the learned potential PET-MAD, at its own relaxed structure and not DFT's run on triclinic Tl6Au5Te6 (thallium gold telluride) in P-1 finished: volume after relaxation with a machine learning potential = 32.32 A^3/atom, formation energy from a machine learning potential at its own optimized geometries = -0.270 eV atom⁻¹, ΔE_MLIP vs. competing phases (all phases MLIP-relaxed) = 3 meV atom⁻¹
the learned potential PET-OMATPES, at its own relaxed structure and not DFT's run on orthorhombic CrGeF7 in Imma finished: volume after relaxation with a machine learning potential = 13.00 A^3/atom, formation energy from a machine learning potential at its own optimized geometries = -2.794 eV atom⁻¹, ΔE_MLIP vs. competing phases (all phases MLIP-relaxed) = -3 meV atom⁻¹
the learned potential PET-OMATPES, at its own relaxed structure and not DFT's run on triclinic Li3Co3Te2O12 in P-1 finished: volume after relaxation with a machine learning potential = 9.61 A^3/atom, formation energy from a machine learning potential at its own optimized geometries = -1.461 eV atom⁻¹, ΔE_MLIP vs. competing phases (all phases MLIP-relaxed) = 30 meV atom⁻¹
the learned potential PET-OMATPES, at its own relaxed structure and not DFT's run on hexagonal La8Ni5In3I3 (lanthanum nickel indium iodide) in P-6m2 finished: volume after relaxation with a machine learning potential = 31.41 A^3/atom, formation energy from a machine learning potential at its own optimized geometries = -0.712 eV atom⁻¹, ΔE_MLIP vs. competing phases (all phases MLIP-relaxed) = 79 meV atom⁻¹
the learned potential PET-OMATPES, at its own relaxed structure and not DFT's run on cubic LiNiZnSi (lithium nickel zinc silicide) in F-43m finished: volume after relaxation with a machine learning potential = 11.55 A^3/atom, formation energy from a machine learning potential at its own optimized geometries = -0.328 eV atom⁻¹, ΔE_MLIP vs. competing phases (all phases MLIP-relaxed) = 50 meV atom⁻¹
the learned potential PET-OMat, at its own relaxed structure and not DFT's run on orthorhombic Tm5CuSi2 (thulium copper silicide) in Cmcm finished: volume after relaxation with a machine learning potential = 23.40 A^3/atom, formation energy from a machine learning potential at its own optimized geometries = -0.505 eV atom⁻¹, ΔE_MLIP vs. competing phases (all phases MLIP-relaxed) = 33 meV atom⁻¹
the learned potential PET-OMATPES, at its own relaxed structure and not DFT's run on RbCuNiC3N3 in Cm finished: volume after relaxation with a machine learning potential = 17.17 A^3/atom, formation energy from a machine learning potential at its own optimized geometries = 0.106 eV atom⁻¹, ΔE_MLIP vs. competing phases (all phases MLIP-relaxed) = 277 meV atom⁻¹
the learned potential PET-OMATPES, at its own relaxed structure and not DFT's run on Ba2Fe2GeAs4 in P42/mcm finished: volume after relaxation with a machine learning potential = 24.82 A^3/atom, formation energy from a machine learning potential at its own optimized geometries = -0.530 eV atom⁻¹, ΔE_MLIP vs. competing phases (all phases MLIP-relaxed) = 164 meV atom⁻¹
the learned potential PET-MAD, at its own relaxed structure and not DFT's run on tetragonal ZnAlBO4 in I-4 finished: volume after relaxation with a machine learning potential = 10.10 A^3/atom, formation energy from a machine learning potential at its own optimized geometries = -2.591 eV atom⁻¹, ΔE_MLIP vs. competing phases (all phases MLIP-relaxed) = 47 meV atom⁻¹
the learned potential PET-OMATPES, at its own relaxed structure and not DFT's run on orthorhombic Ba2Fe6Cu3As7 (barium iron copper arsenide) in Imm2 finished: volume after relaxation with a machine learning potential = 19.12 A^3/atom, formation energy from a machine learning potential at its own optimized geometries = -0.301 eV atom⁻¹, ΔE_MLIP vs. competing phases (all phases MLIP-relaxed) = 78 meV atom⁻¹
the learned potential PET-MAD, at its own relaxed structure and not DFT's run on rhombohedral Rh6Al7Si2 (rhodium aluminum silicide) in R-3 finished: volume after relaxation with a machine learning potential = 14.91 A^3/atom, formation energy from a machine learning potential at its own optimized geometries = -0.881 eV atom⁻¹, ΔE_MLIP vs. competing phases (all phases MLIP-relaxed) = 71 meV atom⁻¹
the learned potential PET-OMATPES, at its own relaxed structure and not DFT's run on orthorhombic Mo3NiRu2P3 (molybdenum nickel ruthenium phosphide) in Amm2 finished: volume after relaxation with a machine learning potential = 13.12 A^3/atom, formation energy from a machine learning potential at its own optimized geometries = -0.522 eV atom⁻¹, ΔE_MLIP vs. competing phases (all phases MLIP-relaxed) = 32 meV atom⁻¹
the learned potential PET-MAD, at its own relaxed structure and not DFT's run on trigonal intermetallic Sr4CaLa in P-3m1 finished: volume after relaxation with a machine learning potential = 49.03 A^3/atom, formation energy from a machine learning potential at its own optimized geometries = 0.072 eV atom⁻¹, ΔE_MLIP vs. competing phases (all phases MLIP-relaxed) = 72 meV atom⁻¹
the learned potential PET-OMATPES, at its own relaxed structure and not DFT's run on tetragonal KPb2GdTe4 (potassium lead gadolinium telluride) in I4/mmm finished: volume after relaxation with a machine learning potential = 34.97 A^3/atom, formation energy from a machine learning potential at its own optimized geometries = -1.033 eV atom⁻¹, ΔE_MLIP vs. competing phases (all phases MLIP-relaxed) = 74 meV atom⁻¹
the learned potential PET-MAD, at its own relaxed structure and not DFT's run on RuP3 in C2/c finished: volume after relaxation with a machine learning potential = 15.41 A^3/atom, formation energy from a machine learning potential at its own optimized geometries = -0.558 eV atom⁻¹, ΔE_MLIP vs. competing phases (all phases MLIP-relaxed) = 42 meV atom⁻¹
the learned potential PET-OMATPES, at its own relaxed structure and not DFT's run on trigonal Sr7Fe2Se10 (strontium iron selenide) in P-3m1 finished: volume after relaxation with a machine learning potential = 29.09 A^3/atom, formation energy from a machine learning potential at its own optimized geometries = -1.768 eV atom⁻¹, ΔE_MLIP vs. competing phases (all phases MLIP-relaxed) = 51 meV atom⁻¹